First-principles data

Calculations on holes in the valence band of Ca3AsBr3 (Pm-3m) with r2SCAN+SOC yield a Seebeck coefficient (1e+18 cm⁻³ doping, 600 K) of 558 μV K⁻¹, a Seebeck coefficient (1e+19 cm⁻³ doping, 600 K) of 362 μV K⁻¹, a Seebeck coefficient (1e+20 cm⁻³ doping, 600 K) of 181 μV K⁻¹ and a Seebeck coefficient (1e+21 cm⁻³ doping, 600 K) of 77 μV K⁻¹.

Calculations on holes in the valence band of Li8SnO6 (R-3) with HSE06+SOC yield a Seebeck coefficient (1e+18 cm⁻³ doping, 600 K) of 852 μV K⁻¹, a Seebeck coefficient (1e+19 cm⁻³ doping, 600 K) of 654 μV K⁻¹, a Seebeck coefficient (1e+20 cm⁻³ doping, 600 K) of 456 μV K⁻¹ and a Seebeck coefficient (1e+21 cm⁻³ doping, 600 K) of 259 μV K⁻¹.

Calculations on free carriers (electrons) in YScO2Te (P2_1/m) with r2SCAN+SOC yield a Seebeck coefficient (1e+18 cm⁻³ doping, 600 K) of -617 μV K⁻¹, a Seebeck coefficient (1e+19 cm⁻³ doping, 600 K) of -419 μV K⁻¹, a Seebeck coefficient (1e+20 cm⁻³ doping, 600 K) of -229 μV K⁻¹ and a Seebeck coefficient (1e+21 cm⁻³ doping, 600 K) of -91 μV K⁻¹.

Calculations on electrons in BiSc3S6 (P21/m) with HSE06+SOC yield a Seebeck coefficient (1e+18 cm⁻³ doping, 600 K) of -624 μV K⁻¹, a Seebeck coefficient (1e+19 cm⁻³ doping, 600 K) of -426 μV K⁻¹, a Seebeck coefficient (1e+20 cm⁻³ doping, 600 K) of -233 μV K⁻¹ and a Seebeck coefficient (1e+21 cm⁻³ doping, 600 K) of -68 μV K⁻¹.

With HSE06+SOC, we obtain for electrons in Ba2CaS3 (P-3m1) a Seebeck coefficient (1e+18 cm⁻³ doping, 600 K) of -590 μV K⁻¹, a Seebeck coefficient (1e+19 cm⁻³ doping, 600 K) of -393 μV K⁻¹, a Seebeck coefficient (1e+20 cm⁻³ doping, 600 K) of -203 μV K⁻¹ and a Seebeck coefficient (1e+21 cm⁻³ doping, 600 K) of -60 μV K⁻¹.

Calculations on holes in the valence band of Ba2SrO3 (Fddd) with r2SCAN+SOC yield a Seebeck coefficient (1e+18 cm⁻³ doping, 600 K) of 777 μV K⁻¹, a Seebeck coefficient (1e+19 cm⁻³ doping, 600 K) of 579 μV K⁻¹, a Seebeck coefficient (1e+20 cm⁻³ doping, 600 K) of 380 μV K⁻¹ and a Seebeck coefficient (1e+21 cm⁻³ doping, 600 K) of 180 μV K⁻¹.

Calculations on holes in the valence band of AsTeS2 (P1) with r2SCAN+SOC (remark: The undoped crystal's own electrons and holes change the coefficient by 10 μV/K or more up to 10¹⁸ per cm³ at 900 K, and the second set's often at heavier doping and lower temperature too. Those values hang on the gap, and on giving electrons and holes the same relaxation time. r2SCAN usually makes a gap too narrow. HSE06 gives these bands a gap of 1.45 eV) yield a Seebeck coefficient (1e+18 cm⁻³ doping, 600 K) of 667 μV K⁻¹, a Seebeck coefficient (1e+19 cm⁻³ doping, 600 K) of 469 μV K⁻¹, a Seebeck coefficient (1e+20 cm⁻³ doping, 600 K) of 274 μV K⁻¹ and a Seebeck coefficient (1e+21 cm⁻³ doping, 600 K) of 90 μV K⁻¹.

Calculations on free carriers (electrons) in CrVO4-type TlPO4 with r2SCAN+SOC yield a Seebeck coefficient (1e+18 cm⁻³ doping, 600 K) of -444 μV K⁻¹, a Seebeck coefficient (1e+19 cm⁻³ doping, 600 K) of -251 μV K⁻¹ and a Seebeck coefficient (1e+20 cm⁻³ doping, 600 K) of -92 μV K⁻¹.

With r2SCAN+SOC, we obtain for free carriers (electrons) in TbAgSe2 (I4_1md) (remark: The undoped crystal's own electrons and holes change the coefficient by 10 μV/K or more up to 10¹⁸ per cm³ at 900 K, and the second set's often at heavier doping and lower temperature too. Those values hang on the gap, and on giving electrons and holes the same relaxation time. r2SCAN usually makes a gap too narrow. In the DFT code and without spin-orbit coupling, HSE06 gives these bands a gap of 1.43 eV) a Seebeck coefficient (1e+18 cm⁻³ doping, 600 K) of -402 μV K⁻¹, a Seebeck coefficient (1e+19 cm⁻³ doping, 600 K) of -215 μV K⁻¹, a Seebeck coefficient (1e+20 cm⁻³ doping, 600 K) of -110 μV K⁻¹ and a Seebeck coefficient (1e+21 cm⁻³ doping, 600 K) of -102 μV K⁻¹.

Calculations on free carriers (electrons) in La2MgPdO6 (P2_1/c) with HSE06+SOC yield a Seebeck coefficient (1e+18 cm⁻³ doping, 600 K) of -729 μV K⁻¹, a Seebeck coefficient (1e+19 cm⁻³ doping, 600 K) of -531 μV K⁻¹, a Seebeck coefficient (1e+20 cm⁻³ doping, 600 K) of -334 μV K⁻¹ and a Seebeck coefficient (1e+21 cm⁻³ doping, 600 K) of -149 μV K⁻¹.

With r2SCAN+SOC, we obtain for free carriers (electrons) in KScS2 (R-3m) a Seebeck coefficient (1e+18 cm⁻³ doping, 600 K) of -674 μV K⁻¹, a Seebeck coefficient (1e+19 cm⁻³ doping, 600 K) of -476 μV K⁻¹, a Seebeck coefficient (1e+20 cm⁻³ doping, 600 K) of -281 μV K⁻¹ and a Seebeck coefficient (1e+21 cm⁻³ doping, 600 K) of -115 μV K⁻¹.

Calculations on electrons in BaAg2SiSe2S2 (C2) with r2SCAN+SOC yield a Seebeck coefficient (1e+18 cm⁻³ doping, 600 K) of -423 μV K⁻¹, a Seebeck coefficient (1e+19 cm⁻³ doping, 600 K) of -234 μV K⁻¹ and a Seebeck coefficient (1e+20 cm⁻³ doping, 600 K) of -102 μV K⁻¹.

Calculations on holes in the valence band of TlPd3O4 (Fm-3m) with HSE06+SOC yield a Seebeck coefficient (1e+18 cm⁻³ doping, 600 K) of 706 μV K⁻¹, a Seebeck coefficient (1e+19 cm⁻³ doping, 600 K) of 508 μV K⁻¹, a Seebeck coefficient (1e+20 cm⁻³ doping, 600 K) of 312 μV K⁻¹ and a Seebeck coefficient (1e+21 cm⁻³ doping, 600 K) of 136 μV K⁻¹.

With HSE06+SOC, we obtain for free carriers (electrons) in Ba5SrS6 (C2/m) a Seebeck coefficient (1e+18 cm⁻³ doping, 600 K) of -590 μV K⁻¹, a Seebeck coefficient (1e+19 cm⁻³ doping, 600 K) of -392 μV K⁻¹, a Seebeck coefficient (1e+20 cm⁻³ doping, 600 K) of -202 μV K⁻¹ and a Seebeck coefficient (1e+21 cm⁻³ doping, 600 K) of -58 μV K⁻¹.

Calculations on free carriers (electrons) in MgZn3S4 (I-42m) with HSE06+SOC yield a Seebeck coefficient (1e+18 cm⁻³ doping, 600 K) of -390 μV K⁻¹, a Seebeck coefficient (1e+19 cm⁻³ doping, 600 K) of -201 μV K⁻¹ and a Seebeck coefficient (1e+20 cm⁻³ doping, 600 K) of -65 μV K⁻¹.

With HSE06+SOC, we obtain for holes in the valence band of B2AsP (I-42d) a Seebeck coefficient (1e+18 cm⁻³ doping, 600 K) of 580 μV K⁻¹, a Seebeck coefficient (1e+19 cm⁻³ doping, 600 K) of 384 μV K⁻¹, a Seebeck coefficient (1e+20 cm⁻³ doping, 600 K) of 202 μV K⁻¹ and a Seebeck coefficient (1e+21 cm⁻³ doping, 600 K) of 69 μV K⁻¹.

Calculations on holes in the valence band of BaAs2P (C2/m) with HSE06+SOC yield a Seebeck coefficient (1e+18 cm⁻³ doping, 600 K) of 561 μV K⁻¹, a Seebeck coefficient (1e+19 cm⁻³ doping, 600 K) of 364 μV K⁻¹, a Seebeck coefficient (1e+20 cm⁻³ doping, 600 K) of 179 μV K⁻¹ and a Seebeck coefficient (1e+21 cm⁻³ doping, 600 K) of 76 μV K⁻¹.

Calculations on holes in the valence band of La3Ga2AlO9 (P-3m1) with r2SCAN+SOC yield a Seebeck coefficient (1e+18 cm⁻³ doping, 600 K) of 849 μV K⁻¹, a Seebeck coefficient (1e+19 cm⁻³ doping, 600 K) of 651 μV K⁻¹, a Seebeck coefficient (1e+20 cm⁻³ doping, 600 K) of 453 μV K⁻¹ and a Seebeck coefficient (1e+21 cm⁻³ doping, 600 K) of 259 μV K⁻¹.

With r2SCAN+SOC, we obtain for free carriers (electrons) in TiCoRuAl (F-43m) (remark: The undoped crystal's own electrons and holes change the coefficient by 10 μV/K or more up to 10¹⁹ per cm³ at 300 K, up to 10²⁰ at 600 K and up to 10²¹ at 900 K, and the second set's often at heavier doping and lower temperature too. Those values, of which some even have their sign reversed, hang on the gap, and on giving electrons and holes the same relaxation time. HSE06 gives these bands a gap of 0.80 eV) a Seebeck coefficient (1e+18 cm⁻³ doping, 600 K) of -1 μV K⁻¹, a Seebeck coefficient (1e+19 cm⁻³ doping, 600 K) of -31 μV K⁻¹, a Seebeck coefficient (1e+20 cm⁻³ doping, 600 K) of -209 μV K⁻¹ and a Seebeck coefficient (1e+21 cm⁻³ doping, 600 K) of -132 μV K⁻¹.

Calculations on holes in C14H28N2O12Zn (P-1) with r2SCAN+SOC (remark: The holes are so heavy that they may hop rather than move in bands, which the calculation assumes) yield a Seebeck coefficient (1e+18 cm⁻³ doping, 600 K) of 738 μV K⁻¹, a Seebeck coefficient (1e+19 cm⁻³ doping, 600 K) of 539 μV K⁻¹, a Seebeck coefficient (1e+20 cm⁻³ doping, 600 K) of 339 μV K⁻¹ and a Seebeck coefficient (1e+21 cm⁻³ doping, 600 K) of 129 μV K⁻¹.

With HSE06+SOC, we obtain for free carriers (electrons) in InVO2(SeO3)2 (Pm) a Seebeck coefficient (1e+18 cm⁻³ doping, 600 K) of -749 μV K⁻¹, a Seebeck coefficient (1e+19 cm⁻³ doping, 600 K) of -551 μV K⁻¹, a Seebeck coefficient (1e+20 cm⁻³ doping, 600 K) of -351 μV K⁻¹ and a Seebeck coefficient (1e+21 cm⁻³ doping, 600 K) of -143 μV K⁻¹.

With HSE06+SOC, we obtain for free carriers (electrons) in orthorhombic AgInSe2 a Seebeck coefficient (1e+18 cm⁻³ doping, 600 K) of -299 μV K⁻¹ and a Seebeck coefficient (1e+19 cm⁻³ doping, 600 K) of -128 μV K⁻¹.

With r2SCAN+SOC, we obtain for holes in the valence band of PtN2S2 (C2/m) a Seebeck coefficient (1e+18 cm⁻³ doping, 600 K) of 836 μV K⁻¹, a Seebeck coefficient (1e+19 cm⁻³ doping, 600 K) of 638 μV K⁻¹, a Seebeck coefficient (1e+20 cm⁻³ doping, 600 K) of 439 μV K⁻¹ and a Seebeck coefficient (1e+21 cm⁻³ doping, 600 K) of 238 μV K⁻¹.

With r2SCAN+SOC, we obtain for free carriers (electrons) in Ca[B(OH)4]2·2H2O (P2/c) a Seebeck coefficient (1e+18 cm⁻³ doping, 600 K) of -506 μV K⁻¹, a Seebeck coefficient (1e+19 cm⁻³ doping, 600 K) of -310 μV K⁻¹ and a Seebeck coefficient (1e+20 cm⁻³ doping, 600 K) of -133 μV K⁻¹.

Calculations on holes in the valence band of Cu2CdSiS4 (Pmn2_1) with r2SCAN+SOC yield a Seebeck coefficient (1e+18 cm⁻³ doping, 600 K) of 684 μV K⁻¹, a Seebeck coefficient (1e+19 cm⁻³ doping, 600 K) of 486 μV K⁻¹, a Seebeck coefficient (1e+20 cm⁻³ doping, 600 K) of 297 μV K⁻¹ and a Seebeck coefficient (1e+21 cm⁻³ doping, 600 K) of 147 μV K⁻¹.

With r2SCAN+SOC, we obtain for free carriers (electrons) in BaGa2Sb2O7 (R32) a Seebeck coefficient (1e+18 cm⁻³ doping, 600 K) of -672 μV K⁻¹, a Seebeck coefficient (1e+19 cm⁻³ doping, 600 K) of -473 μV K⁻¹, a Seebeck coefficient (1e+20 cm⁻³ doping, 600 K) of -275 μV K⁻¹ and a Seebeck coefficient (1e+21 cm⁻³ doping, 600 K) of -85 μV K⁻¹.

With r2SCAN+SOC, we obtain for holes in Sr3Al4O9 (P-1) (remark: The holes are so heavy that they may hop rather than move in bands, which the calculation assumes) a Seebeck coefficient (1e+18 cm⁻³ doping, 600 K) of 811 μV K⁻¹, a Seebeck coefficient (1e+19 cm⁻³ doping, 600 K) of 612 μV K⁻¹, a Seebeck coefficient (1e+20 cm⁻³ doping, 600 K) of 414 μV K⁻¹ and a Seebeck coefficient (1e+21 cm⁻³ doping, 600 K) of 216 μV K⁻¹.

With HSE06+SOC, we obtain for holes in Cd4Te3S (Pmm2) a Seebeck coefficient (1e+18 cm⁻³ doping, 600 K) of 546 μV K⁻¹, a Seebeck coefficient (1e+19 cm⁻³ doping, 600 K) of 351 μV K⁻¹, a Seebeck coefficient (1e+20 cm⁻³ doping, 600 K) of 176 μV K⁻¹ and a Seebeck coefficient (1e+21 cm⁻³ doping, 600 K) of 51 μV K⁻¹.

With HSE06+SOC, we obtain for electrons in SrCuSF (P4/nmm) a Seebeck coefficient (1e+18 cm⁻³ doping, 600 K) of -450 μV K⁻¹, a Seebeck coefficient (1e+19 cm⁻³ doping, 600 K) of -256 μV K⁻¹ and a Seebeck coefficient (1e+20 cm⁻³ doping, 600 K) of -96 μV K⁻¹.

With HSE06+SOC, we obtain for free carriers (electrons) in Mg(NO3)2·2H2O (P2_1/c) a Seebeck coefficient (1e+18 cm⁻³ doping, 600 K) of -762 μV K⁻¹, a Seebeck coefficient (1e+19 cm⁻³ doping, 600 K) of -563 μV K⁻¹, a Seebeck coefficient (1e+20 cm⁻³ doping, 600 K) of -366 μV K⁻¹ and a Seebeck coefficient (1e+21 cm⁻³ doping, 600 K) of -173 μV K⁻¹.

With HSE06+SOC, we obtain for holes in the valence band of Bi3(TeO6)(BO3) (P6_3) a Seebeck coefficient (1e+18 cm⁻³ doping, 600 K) of 691 μV K⁻¹, a Seebeck coefficient (1e+19 cm⁻³ doping, 600 K) of 493 μV K⁻¹, a Seebeck coefficient (1e+20 cm⁻³ doping, 600 K) of 299 μV K⁻¹ and a Seebeck coefficient (1e+21 cm⁻³ doping, 600 K) of 129 μV K⁻¹.

With HSE06+SOC, we obtain for holes in the valence band of Rb2LiVO4 (Cmc2_1) (remark: The holes are so heavy that they may hop rather than move in bands, which the calculation assumes) a Seebeck coefficient (1e+18 cm⁻³ doping, 600 K) of 802 μV K⁻¹, a Seebeck coefficient (1e+19 cm⁻³ doping, 600 K) of 603 μV K⁻¹, a Seebeck coefficient (1e+20 cm⁻³ doping, 600 K) of 405 μV K⁻¹ and a Seebeck coefficient (1e+21 cm⁻³ doping, 600 K) of 207 μV K⁻¹.